Simulation summary

compound, symmetry, theory, remark, highest optical phonon frequency at Γ [cm-1]
Li2ZnGeS2Se2, Fmm2, SevenNet-l3i5 (machine-learned potential), without LO-TO splitting, 376
Cd3Pb2Se3TeS, Cm, PET-OMat-S (machine-learned potential), without LO-TO splitting, 252
MnAl6Pb2, P-62m, HISS, doubtful; without LO-TO splitting, 317
Cs2InI5, P4/mmm, LDA, without LO-TO splitting, 156